DFT results

r²SCAN run on Mg₄Zr₄ZnCd (Cmmm) finished: average distance between Cd and its 12 nearest neighbours = 3.053 Å